First-principles data

| Crystal | System | Functional | Remark | Forward-switching intrinsic Ec, from the steepest gradient of the energy–polarization path [MV/cm] | Intrinsic coercive field from max. dE/dP along the path, backward switching [MV/cm] |
|---|---|---|---|---|---|
| ferroelectric orthorhombic (Pca2_1) Hf0.75Zr0.25O2 with 4.69% uncompensated oxygen vacancies (per O site) | zero external stress, single Hf24Zr8O61 SQS cell, concerted ferroelectric switching by O migration across the cation layers via Pbcm | DFT-r2SCAN | the same calculation in r2SCAN+rVV10 missed its lab check; real films switch at far lower fields | 16.1 | 15.0 |
| lanthanum- and gadolinium-doped Pca2_1 HfO2 with the two dopants on 3.12% and 3.12% of the cation sites respectively and 1.56% of the O sites vacant for charge compensation | zero external stress, single Hf30LaGdO63 SQS cell, concerted ferroelectric switching by O migration across the cation layers via Pbcm | DFT (LDA) | the same calculation in r2SCAN+rVV10 missed its lab check; real films switch at far lower fields | 18.7 | 19.1 |
| wurtzite-structure GaN with 4.17% of its cation sites occupied by Sc | zero stress, single Ga46Sc2N48 SQS, homogeneous polarization switching via the nonpolar h-BN-like phase | DFT-r2SCAN | the same calculation in r2SCAN+rVV10 missed its lab check; real films switch at far lower fields | 37.6 | 37.6 |
| Sc-substituted polar orthorhombic ZrO2 with Sc on 6.25% of cation sites and 1.56% of the O sites vacant to compensate it | (001) epitaxial film, biaxial strain of 0%, alloy modelled by one Zr30Sc2O63 SQS, spatially uniform switching by oxygen transit through the metal planes, via Pbcm | DFT-PBEsol | the same calculation in r2SCAN+rVV10 missed its lab check; real films switch at far lower fields | 15.3 | 15.1 |
| polar orthorhombic (Pca21) Hf0.5Zr0.5O2 with Mg on 3.12% of the cation sites and compensating vacancies on 1.56% of the O sites | stress-free, one quasi-random Zr16Hf15MgO63 cell, uniform polarization reversal with the polar and spacer layers swapping roles | r2SCAN+rVV10 | this method missed its lab check; another path to the same state is lower; real films switch at far lower fields | 17.6 | 14.5 |
| polar orthorhombic HfO2 (space group Pca2_1) with 12.5% of the cations replaced by Y and 12.5% by Ta | zero external stress, single Hf24Y4Ta4O64 SQS cell, concerted ferroelectric switching by O migration across the cation layers via Pbcm | DFT-PBEsol | the same calculation in r2SCAN+rVV10 missed its lab check; real films switch at far lower fields | 17.9 | 18.7 |
| polar orthorhombic (Pca21) HfO2 with Sc on 12.5% of the cation sites and F on 6.25% of the anion sites | stress-free, one quasi-random Hf28Sc4O60F4 cell, uniform polarization reversal through the tetragonal structure | r2SCAN+rVV10 | this method missed its lab check; the tetragonal structure is distorted; real films switch at far lower fields | 22.5 | 19.5 |
| polar orthorhombic (Pca21) HfO2 | (101) film at +2% biaxial strain, uniform polarization reversal through the tetragonal structure | DFT (LDA) | the same calculation in r2SCAN+rVV10 missed its lab check; real films switch at far lower fields | 15.6 | 15.6 |
| polar orthorhombic (Pca21) ZrO2 with Sc on 3.12% of the cation sites and F on 1.56% of the anion sites | stress-free, one quasi-random Zr31ScO63F cell, uniform polarization reversal through the tetragonal structure | DFT-r2SCAN | the same calculation in r2SCAN+rVV10 missed its lab check; real films switch at far lower fields | 11.0 | 10.0 |
| polar orthorhombic Hf0.5Zr0.5O2 (space group Pca2_1) with 12.5% of the cations replaced by La and 12.5% by Nb | zero external stress, single Hf12Zr12La4Nb4O64 SQS cell, concerted ferroelectric switching by O migration across the cation layers via Pbcm | r2SCAN+rVV10 | this method missed its lab check; real films switch at far lower fields | 12.5 | 12.4 |
| wz-AlN:Sc (16.7 at.% of cations) with Sc in unbroken [0001] columns | stress-free Al40Sc8N48 supercell, coherent polarization reversal via the layered hexagonal structure | DFT (LDA) | the same calculation in r2SCAN+rVV10 missed its lab check; real films switch at far lower fields | 19.4 | 19.5 |
| wurtzite AlN with Lu on 33.3% of the cation sites | stress-free, one quasi-random Al32Lu16N48 cell, uniform polarization reversal through the layered hexagonal structure | r2SCAN+rVV10 | this method missed its lab check; real films switch at far lower fields | 19.4 | 19.4 |
| ferroelectric orthorhombic phase of ZrO2 with 12.5% Ge on cation sites, the dopants filling neighbouring cation layers perpendicular to [100] one after another | zero stress, Zr28Ge4O64 supercell, homogeneous switching with the polar and spacer layers exchanging roles | DFT-PBEsol | the same calculation in r2SCAN+rVV10 missed its lab check; real films switch at far lower fields | 6.7 | 7.7 |
| Lu-substituted polar orthorhombic HfO2 with Lu on 12.5% of cation sites and 3.12% of the O sites vacant to compensate it | zero external stress, single Hf28Lu4O62 SQS cell, concerted ferroelectric switching by O migration across the cation layers via Pbcm | r2SCAN+rVV10 | this method missed its lab check; real films switch at far lower fields | 20.7 | 27.8 |
| Mg-substituted polar orthorhombic ZrO2 with Mg on 3.12% of cation sites and 1.56% of the O sites vacant to compensate it | (111) epitaxial film, biaxial strain of +2%, alloy modelled by one Zr31MgO63 SQS, spatially uniform switching by oxygen transit through the metal planes, via Pbcm | DFT-PBEsol | the same calculation in r2SCAN+rVV10 missed its lab check; real films switch at far lower fields | 15.3 | 14.4 |
| Ba-substituted polar orthorhombic HfO2 with Ba on 3.12% of cation sites and 1.56% of the O sites vacant to compensate it | (111) film with εxx = εyy = 0% in the film plane, one Hf31BaO63 SQS supercell, homogeneous reversal, former spacer layers carrying the polarization afterwards and former polar layers acting as spacers | DFT-PBEsol | the same calculation in r2SCAN+rVV10 missed its lab check; another path to the same state is lower; real films switch at far lower fields | 14.3 | 10.8 |
| polar orthorhombic (Pca21) Hf0.5Zr0.5O2 with Sc on 6.25% of the cation sites and compensating vacancies on 1.56% of the O sites | (001) film at -1% biaxial strain, one quasi-random Hf15Zr15Sc2O63 cell, uniform polarization reversal through the tetragonal structure | DFT-PBEsol | the same calculation in r2SCAN+rVV10 missed its lab check; real films switch at far lower fields | 11.1 | 10.5 |
| wurtzite-structure Al0.75Sc0.25N with 8.33% of its cation sites occupied by La | (0001) epitaxial film, biaxial strain of 0%, alloy modelled by one Al32Sc12La4N48 SQS, spatially uniform P reversal passing through hexagonal BN-like layers | DFT-r2SCAN | the same calculation in r2SCAN+rVV10 missed its lab check; real films switch at far lower fields | 29.6 | 28.3 |
| wurtzite GaN with B on 4.17% of the cation sites | (0001) film at -2% biaxial strain, one quasi-random Ga46B2N48 cell, uniform polarization reversal through the layered hexagonal structure | r2SCAN+rVV10 | this method missed its lab check; real films switch at far lower fields | 49.4 | 49.5 |
| Ga-substituted polar orthorhombic Hf0.5Zr0.5O2 with Ga on 6.25% of cation sites and 1.56% of the O sites vacant to compensate it | (111) epitaxial film, biaxial strain of 0%, alloy modelled by one Hf15Zr15Ga2O63 SQS, spatially uniform switching via a tetragonal structure | DFT-r2SCAN | the same calculation in r2SCAN+rVV10 missed its lab check; the tetragonal structure is distorted; real films switch at far lower fields | 7.8 | 4.0 |
| polar orthorhombic HfO2 (space group Pca2_1) with 6.25% of the cations replaced by Sc and 6.25% by Ta | zero external stress, single Hf28Sc2Ta2O64 SQS cell, concerted ferroelectric switching by O migration across the cation layers via Pbcm | DFT (LDA) | the same calculation in r2SCAN+rVV10 missed its lab check; real films switch at far lower fields | 18.5 | 18.4 |
| polar orthorhombic (Pca21) ZrO2 with Pb on 9.38% of the cation sites and compensating vacancies on 4.69% of the O sites | stress-free, one quasi-random Zr29Pb3O61 cell, uniform polarization reversal with the polar and spacer layers swapping roles | r2SCAN+rVV10 | this method missed its lab check; real films switch at far lower fields | 5.8 | 0.5 |
| ZrO2:Ti (Pca2₁, Ti on 25% of cation sites) | zero external stress, single Zr24Ti8O64 SQS cell, concerted ferroelectric switching by O migration across the cation layers via Pbcm | DFT (LDA) | the same calculation in r2SCAN+rVV10 missed its lab check; real films switch at far lower fields | 12.0 | 12.1 |
| HfO2:Ce (Pca2₁, Ce on 12.5% of cation sites) | mechanically free, single SQS configuration Hf28Ce4O64, uniform polarization flip, spacer layers turn polar and polar layers turn into spacers | DFT-PBEsol | the same calculation in r2SCAN+rVV10 missed its lab check; another path to the same state is lower; real films switch at far lower fields | 14.7 | 14.0 |
| Y-substituted polar orthorhombic ZrO2 with Y on 6.25% of cation sites and 1.56% of the O sites vacant to compensate it | (111) film with εxx = εyy = 0% in the film plane, one Zr30Y2O63 SQS supercell, homogeneous reversal, former spacer layers carrying the polarization afterwards and former polar layers acting as spacers | r2SCAN+rVV10 | this method missed its lab check; real films switch at far lower fields | 7.5 | 5.6 |
| wz-GaN:Mg,Ti with 12.5% Mg and 12.5% Ti as percentages of all cation sites | zero stress, single Ga36Mg6Ti6N48 SQS, homogeneous polarization switching via the nonpolar h-BN-like phase | r2SCAN+rVV10 | this method missed its lab check; real films switch at far lower fields | 27.5 | 28.4 |
| Gd-substituted polar orthorhombic HfO2 with Gd on 6.25% of cation sites and 1.56% of the O sites vacant to compensate it | fully relaxed, one Hf30Gd2O63 SQS, uniform switching through the tetragonal P4_2/nmc structure | r2SCAN+rVV10 | this method missed its lab check; the tetragonal structure is distorted; real films switch at far lower fields | 16.2 | 12.0 |
| wurtzite-structure Al0.83Sc0.17N with 4.17% of its cation sites occupied by Y | zero stress, single Al38Sc8Y2N48 SQS, homogeneous polarization switching via the nonpolar h-BN-like phase | r2SCAN+rVV10 | this method missed its lab check; real films switch at far lower fields | 21.4 | 21.4 |
| wurtzite-structure GaN with 33.3% of its cation sites occupied by Gd | zero stress, single Ga32Gd16N48 SQS, homogeneous polarization switching via the nonpolar h-BN-like phase | DFT-r2SCAN | the same calculation in r2SCAN+rVV10 missed its lab check; real films switch at far lower fields | 24.2 | 25.9 |
| polar orthorhombic (Pca21) ZrO2 with Al on 6.25% of the cation sites and compensating vacancies on 1.56% of the O sites | (111) film at -1% biaxial strain, one quasi-random Zr30Al2O63 cell, uniform polarization reversal with oxygen crossing the cation planes, through Pbcm | DFT-r2SCAN | the same calculation in r2SCAN+rVV10 missed its lab check; the polar phase is strongly distorted; real films switch at far lower fields | 16.8 | 13.2 |
| Dy-substituted polar orthorhombic ZrO2 with Dy on 6.25% of cation sites and 1.56% of the O sites vacant to compensate it | fully relaxed, one Zr30Dy2O63 SQS, uniform switching through the tetragonal P4_2/nmc structure | r2SCAN+rVV10 | this method missed its lab check; real films switch at far lower fields | 7.5 | 5.4 |
| wz-AlN:Ca,Si with 8.33% Ca and 8.33% Si as percentages of all cation sites | (0001) epitaxial film, biaxial strain of +2%, alloy modelled by one Al40Ca4Si4N48 SQS, spatially uniform P reversal passing through hexagonal BN-like layers | DFT-PBEsol | the same calculation in r2SCAN+rVV10 missed its lab check; real films switch at far lower fields | 28.4 | 28.7 |